First-principles data

Task: estimate the transition-state theory on HSE06-D3(BJ)//r²SCAN+rVV10 result for the reaction O-[C3H9Si]* + TaCl5 → O-TaCl4* + [C3H9Si]Cl at a full inhibitor layer of (dimethylamino)trimethylsilane (bound by SiMe3(NMe2) + H* → SiC3H9* + C2H7N; 0.7 per nm²) on methylated a-SiO2 (SiOCH model) with 2.8 Si-CH3 and 1.4 OH per nm² (at a gas pressure of 10 Pa, in a 1.45 nm² simulation cell) (remark: not checked against measurements; one patch of a glass that a learned potential made; the slab may have a lower form; with estimated vibrations).
Answer: Arrhenius activation energy of the reaction from the adsorbed state at 400 °C 1.80 eV, base-10 logarithm of the unimolecular rate constant from the adsorbed state in s⁻¹ at 400 °C -1.3, base-10 logarithm of the reverse rate coefficient in s⁻¹ at 400 °C -2.7 and log10 of the reaction probability at 400 °C -13.7

Q: What does transition-state theory on optB88-vdW//r²SCAN+rVV10 give for the reaction O-H* + HfCl4 → O-HfCl3* + HCl at a full inhibitor layer of acetylacetone (enol) (bound by Hacac + OH* → C5H7O2* + H2O; 2.0 per nm²) on amorphous TiO2 with 4.1 OH per nm² (1.46 nm² cell, gas at 10 Pa) (remark: not checked against measurements; one patch of a glass that a learned potential made; with estimated vibrations)?
A: The Arrhenius activation energy of the reaction from the adsorbed state at 250 °C is 0.70 eV, the base-10 logarithm of the unimolecular rate constant from the adsorbed state in s⁻¹ at 250 °C is 6.4, the base-10 logarithm of the reverse rate coefficient in s⁻¹ at 250 °C is 8.8, the Arrhenius activation energy of the gaseous product's desorption step, 250 °C is 0.46 eV, the log10(k_des/s⁻¹) of the gaseous product at 250 °C is 11.4 and the log10 of the reaction probability at 250 °C is 0.0.

Q: What does transition-state theory on optB88-vdW//r²SCAN+rVV10 give for the reaction Ta(NtBu)(NMe2)3 → C10H26N4Ta* + H* (by C-H scission; Ta(NtBu)(NMe2)3 = (tert-butylimido)tris(dimethylamido)tantalum) on bare Mo(110) surface (at a gas pressure of 10 Pa, in a 1.12 nm² simulation cell) (remark: r2SCAN+rVV10 missed its lab check on sticking probabilities; crowded by its periodic images; with estimated vibrations)?
A: The Arrhenius activation energy of the reaction from the adsorbed state at 250 °C is 0.78 eV, the base-10 logarithm of the unimolecular rate constant from the adsorbed state in s⁻¹ at 250 °C is 5.8, the base-10 logarithm of the reverse rate coefficient in s⁻¹ at 250 °C is -0.6 and the log10 of the reaction probability at 250 °C is 0.0.

Q: What does transition-state theory on rev-vdW-DF2//r²SCAN+rVV10 give for the reaction [C5H7O2]* + MoCp2H2 → H* + [C5H7O2]MoH(C5H5)2 (MoCp2H2 = bis(cyclopentadienyl)dihydridomolybdenum) at a full inhibitor layer of acetylacetone (enol) (bound by Hacac + NH2* → C5H7O2* + NH3; 3.4 per nm²) on a-Si3N4 with 4.3 NH2/nm² and 4.3 NH/nm² (at a gas pressure of 10 Pa, in a 1.16 nm² simulation cell) (remark: not checked against measurements; a structure isn't fully relaxed; from a constrained structure, not a true saddle; its edge-sharing tetrahedra may be unusually reactive; one patch of a glass that a learned potential made; the slab has a lower form; with estimated vibrations)?
A: The Arrhenius activation energy of the reaction from the adsorbed state at 250 °C is 6.25 eV, the base-10 logarithm of the unimolecular rate constant from the adsorbed state in s⁻¹ at 250 °C is -48.7 and the log10 of the reaction probability at 250 °C is -61.0.

Q: What does transition-state theory on HSE06-D3(BJ)//r²SCAN+rVV10 give for the reaction Ru(tmm)(CO)3 → Ru(tmm)(CO)2* + CO (Ru(tmm)(CO)3 = tricarbonyl(trimethylenemethane)ruthenium) at a full inhibitor layer of butylphosphonic acid (bound by BuPO3H2 + H* → PC4H10O3* + H2; 5.1 per nm²) on H-capped silicon (100)-(2×1) surface, one H on each atom of the dimers (at a gas pressure of 10 Pa, in a 1.18 nm² simulation cell) (remark: not checked against measurements; a surface atom is drawn up, over an unknown barrier; from a constrained structure, not a true saddle; its electronic state is in doubt; other bonds change too; with estimated vibrations)?
A: The Arrhenius activation energy of the reaction from the adsorbed state at 250 °C is 6.09 eV, the base-10 logarithm of the unimolecular rate constant from the adsorbed state in s⁻¹ at 250 °C is -44.3 and the log10 of the reaction probability at 250 °C is -57.8.

Q: What does transition-state theory on ωB97M-V//r²SCAN+rVV10 give for the reaction Hf(NMe2)4 → HfC8H24N4(H)* (in which the surface's O-H bond parts, with what it took from the surface in brackets; Hf(NMe2)4 = tetrakis(dimethylamido)hafnium) at a full inhibitor layer of trimethoxy(phenyl)silane (bound by SiPh(OMe)3 + H* → SiC8H11O2* + CH4O; 2.5 per nm²) on amorphous HfO2 with 6.7 OH/nm² (at a gas pressure of 10 Pa, in a 1.19 nm² simulation cell) (remark: not checked against measurements; a surface atom is drawn up, over an unknown barrier; an unconfirmed saddle; one patch of a glass that a learned potential made; with estimated vibrations)?
A: The Arrhenius activation energy of the reaction from the adsorbed state at 250 °C is 1.74 eV, the base-10 logarithm of the unimolecular rate constant from the adsorbed state in s⁻¹ at 250 °C is -6.9 and the log10(r_fwd / s⁻¹) per site at 250 °C, reverse reaction neglected is -15.1.

Q: What does transition-state theory on r²SCAN+rVV10 give for the reaction HfCp(NMe2)3 → C11H22HfN3* + H* (by C-H scission; HfCp(NMe2)3 = (cyclopentadienyl)tris(dimethylamido)hafnium) at a full inhibitor layer of 1,3-dimethylimidazol-2-ylidene (bound by IMe → C5H7N2* + ½ H2; 3.8 per nm²) on bare Ru(0001) surface (at a gas pressure of 10 Pa, in a 1.57 nm² simulation cell) (remark: not checked against measurements; from a constrained structure, not a true saddle; with estimated vibrations)?
A: The Arrhenius activation energy of the reaction from the adsorbed state at 250 °C is 3.45 eV, the lg(A/s⁻¹) for the forward reaction of the adsorbed reactant, T = 250 °C is 8.4, the base-10 logarithm of the unimolecular rate constant from the adsorbed state in s⁻¹ at 250 °C is -24.9 and the log10 of the reaction probability at 250 °C is -38.3.

Q: What does transition-state theory on r²SCAN+rVV10 give for the reaction Hf(NMe2)4 → C8H23HfN4* + H* (by C-H scission; Hf(NMe2)4 = tetrakis(dimethylamido)hafnium) at a full inhibitor layer of bis(dimethylamino)dimethylsilane (bound by SiMe2(NMe2)2 → SiC4H12N* + C2H6N*; 1.3 per nm²) on bare C54-TiSi2(001) (1.57 nm² cell, gas at 10 Pa) (remark: not checked against measurements; the slab has a lower form; with estimated vibrations)?
A: The Arrhenius activation energy of the reaction from the adsorbed state at 250 °C is 1.57 eV, the lg(A/s⁻¹) for the forward reaction of the adsorbed reactant, T = 250 °C is 8.1, the base-10 logarithm of the unimolecular rate constant from the adsorbed state in s⁻¹ at 250 °C is -7.0 and the log10 of the reaction probability at 250 °C is -20.5.

Q: What does transition-state theory on optB88-vdW//r²SCAN+rVV10 give for the reaction Hf(NMe2)4 → C8H23HfN4* + H* (by C-H scission; Hf(NMe2)4 = tetrakis(dimethylamido)hafnium) at a full inhibitor layer of butanal (bound by butanal → C4H7O* + ½ H2; 4.0 per nm²) on bare W(110) surface (at a gas pressure of 10 Pa, in a 1.48 nm² simulation cell) (remark: not checked against measurements; an unconfirmed saddle; with estimated vibrations)?
A: The Arrhenius activation energy of the reaction from the adsorbed state at 250 °C is 1.26 eV, the base-10 logarithm of the unimolecular rate constant from the adsorbed state in s⁻¹ at 250 °C is -3.6 and the log10 of the reaction probability at 250 °C is -15.1.

Task: estimate the transition-state theory on ωB97M-V//r²SCAN+rVV10 result for the reaction O-H* + MoCp2H2 → O-MoH2(C5H5)* + CpH (MoCp2H2 = bis(cyclopentadienyl)dihydridomolybdenum) on amorphous Al2O3 with 7.2 OH per nm² (1.11 nm² cell, gas at 10 Pa) (remark: r2SCAN+rVV10 missed its lab check on sticking probabilities; one patch of a glass that a learned potential made; the slab has a lower form).
Answer: Arrhenius activation energy of the reaction from the adsorbed state at 250 °C 2.03 eV, base-10 logarithm of the unimolecular rate constant from the adsorbed state in s⁻¹ at 250 °C -6.9, base-10 logarithm of the reverse rate coefficient in s⁻¹ at 250 °C 7.0 and log10 of the reaction probability at 250 °C -13.6

Q: What does transition-state theory on r²SCAN+rVV10 give for the reaction O-H* + HfCl4 → O-HfCl3* + HCl at a full inhibitor layer of trimethoxy(propyl)silane (bound by Si(nPr)(OMe)3 + H* → SiC5H13O2* + CH4O; 1.8 per nm²) on TiN(111) with θ(O) = 1 at the next N sites and θ(H) = 1/3 on top of the O (at a gas pressure of 10 Pa, in a 1.62 nm² simulation cell) (remark: not checked against measurements; an unconfirmed saddle; with estimated vibrations)?
A: The Arrhenius activation energy of the reaction from the adsorbed state at 250 °C is 0.51 eV, the lg(A/s⁻¹) for the forward reaction of the adsorbed reactant, T = 250 °C is 10.9, the base-10 logarithm of the unimolecular rate constant from the adsorbed state in s⁻¹ at 250 °C is 6.0 and the log10 of the reaction probability at 250 °C is -5.7.

Q: What does transition-state theory on r²SCAN+rVV10 give for the reaction [C2H5S]* + Ru(EtCp)2 → EtCp* + [C2H5S]Ru(EtCp) (Ru(EtCp)2 = bis(ethylcyclopentadienyl)ruthenium) at a full inhibitor layer of ethanethiol (bound by EtSH → C2H5S* + ½ H2; 6.1 per nm²) on bare Cu(111) (1.48 nm² cell, gas at 10 Pa) (remark: not checked against measurements; a higher saddle may lie on the way; a surface atom is drawn up, over an unknown barrier; an inhibitor lifts off the surface, over an unknown barrier; from a constrained structure, not a true saddle; with estimated vibrations)?
A: The Arrhenius activation energy of the reaction from the adsorbed state at 250 °C is 4.11 eV, the lg(A/s⁻¹) for the forward reaction of the adsorbed reactant, T = 250 °C is 13.9, the base-10 logarithm of the unimolecular rate constant from the adsorbed state in s⁻¹ at 250 °C is -25.7 and the log10 of the reaction probability at 250 °C is -42.7.

Q: What does transition-state theory on rev-vdW-DF2//r²SCAN+rVV10 give for the reaction OH* + BuPO3H2 → O2P(OH)Bu* + H2O (BuPO3H2 = butylphosphonic acid) on Cu2O(100) with a bridging OH density of 5.6 nm⁻², as a model of the native oxide on Cu (at a gas pressure of 10 Pa, in a 1.43 nm² simulation cell) (remark: this method missed its lab check on sticking probabilities)?
A: The Arrhenius activation energy of the reaction from the adsorbed state at 250 °C is 0.40 eV, the base-10 logarithm of the unimolecular rate constant from the adsorbed state in s⁻¹ at 250 °C is 9.1 and the log10 of the reaction probability at 250 °C is 0.0.